First-principles data

According to DFT (PBEsol), HfTa3Nb3C7 (R3m) has a D(E) averaged from about 0.4 eV below to about 0.4 eV above EF of 0.312 states/eV per atom.

According to DFT-LDA, Mg2Sn5S5Se2 (R3m) (on the lattice of Mg2Pb5S5Se2) has a D(E) averaged from about 0.4 eV below to about 0.4 eV above EF of 0.062 states/eV per atom.

At the rSCAN level, Ca2PtRhSi2 (P21/m) (+0.75% biaxial strain in the (001) plane) shows a D(E) averaged from about 0.4 eV below to about 0.4 eV above EF of 0.526 states/eV per atom.

According to HISS, MnFe8Pd2Ni (Pmm2) (+1.2% uniaxial strain along [001]) has a D(E) averaged from about 0.4 eV below to about 0.4 eV above EF of 0.271 states/eV per atom, a spin polarization near the Fermi level of -40.25 % and a maximum site-projected spin moment of 3.819 μB.

At the DFT (PBEsol) level, Al3SiCP2N (Pm) (Pm order with 46% unlike pairs) shows a D(E) averaged from about 0.4 eV below to about 0.4 eV above EF of 0.072 states/eV per atom and an energy per atom referenced to the Pm-ordered phase with 62% unlike pairs of 88.81 meV atom⁻¹.

According to r2SCAN meta-GGA, RuRhNi2Cu8 (I4/mmm) has a D(E) averaged from about 0.4 eV below to about 0.4 eV above EF of 0.709 states/eV per atom, an isotropic shear modulus μ (Hill approximation) of 60.44 GPa, an isotropic Young's modulus in the Voigt–Reuss–Hill (VRH) scheme of 163.5 GPa, a stiffness matrix element C11 of 240.3 GPa, a stiffness matrix element C12 of 151.0 GPa and a stiffness matrix element C13 of 169.4 GPa.

At the r2SCAN meta-GGA level, VCoGe (Pnma) (+2% biaxial strain in the (100) plane, other dimensions held) shows a D(E) averaged from about 0.4 eV below to about 0.4 eV above EF of 0.872 states/eV per atom and a mean in-plane stress (negative in compression) of 9.014 GPa.

According to r2SCAN meta-GGA, HfRuGe (Pnma) (-0.5% biaxial strain in the (100) plane) has a D(E) averaged from about 0.4 eV below to about 0.4 eV above EF of 0.355 states/eV per atom, an energy relative to the unstrained structure of 1.088 meV atom⁻¹ and a mean in-plane stress (negative in compression) of -2.005 GPa.

At the DFT-LDA level, ordered Pb3CdTe0.5S0.5Se3 (I4mm) shows a D(E) averaged from about 0.4 eV below to about 0.4 eV above EF of 0.089 states/eV per atom.

According to r2SCAN meta-GGA, PtPdV6Si4 (Pm) has a D(E) averaged from about 0.4 eV below to about 0.4 eV above EF of 0.657 states/eV per atom.

According to DFT-LDA, ZrWSn2S8 (C2/m) has a D(E) averaged from about 0.4 eV below to about 0.4 eV above EF of 0.391 states/eV per atom.

At the r2SCAN meta-GGA level, WCrCo6 (Pmm2) (remark: doubtful) shows a D(E) averaged from about 0.4 eV below to about 0.4 eV above EF of 0.853 states/eV per atom, a spin polarization near the Fermi level of -40.20 % and a maximum site-projected spin moment of 2.611 μB.

According to mBEEF, TaPt3Se8 (C2/m) has a D(E) averaged from about 0.4 eV below to about 0.4 eV above EF of 0.252 states/eV per atom.

According to HSE06 hybrid DFT, NbZrW2C4 (Imma) (Imma order with 62% unlike pairs) has a D(E) averaged from about 0.4 eV below to about 0.4 eV above EF of 0.315 states/eV per atom.

According to HSE06 hybrid DFT, Cr3PtAu4 (P2/m) (-1.2% uniaxial strain along [100]) has a D(E) averaged from about 0.4 eV below to about 0.4 eV above EF of 0.328 states/eV per atom and a maximum site-projected spin moment of 3.925 μB.

At the HSE06+D3(BJ) level, W3ZrS6Te2 (Imm2) (-1% uniaxial strain along [001]) shows a D(E) averaged from about 0.4 eV below to about 0.4 eV above EF of 0.238 states/eV per atom, an energy relative to the unstrained structure of 1.233 meV atom⁻¹ and a σ_uniaxial (tensile > 0) of -2.082 GPa.

According to r2SCAN meta-GGA, CoPd2RuGe8 (C2) has a D(E) averaged from about 0.4 eV below to about 0.4 eV above EF of 0.316 states/eV per atom.

According to HISS, Fe4PdPtB4 (P4/m) (spins ferromagnetic) has a D(E) averaged from about 0.4 eV below to about 0.4 eV above EF of 0.244 states/eV per atom, a spin polarization near the Fermi level of -44.53 % and a maximum site-projected spin moment of 2.960 μB.

At the v2-sregTM level, ordered Hf0.5Ti0.5Zn2Al3 (I-42m) shows a D(E) averaged from about 0.4 eV below to about 0.4 eV above EF of 0.422 states/eV per atom.

According to DFT (PBEsol), ScMn3Au12 (P4/mmm) (on the lattice of ScMn3Pd12) has a D(E) averaged from about 0.4 eV below to about 0.4 eV above EF of 0.739 states/eV per atom, a spin polarization near the Fermi level of -51.18 % and a maximum site-projected spin moment of 3.844 μB.

At the DFT (PBEsol) level, Au6In5Bi (R32) shows a D(E) averaged from about 0.4 eV below to about 0.4 eV above EF of 0.367 states/eV per atom.

According to rMS-RPBEl, TaW3S5Te3 (P3m1) (-0.75% biaxial strain in the (0001) plane) has a D(E) averaged from about 0.4 eV below to about 0.4 eV above EF of 0.229 states/eV per atom.

According to r2SCAN+SOC, Zr2TiPt4Si4 (Immm) (+1.2% uniaxial strain along [010]) has a D(E) averaged from about 0.4 eV below to about 0.4 eV above EF of 0.347 states/eV per atom.

At the DFT (PBEsol) level, Au8Zn2Ga (C2/m) shows a D(E) averaged from about 0.4 eV below to about 0.4 eV above EF of 0.280 states/eV per atom.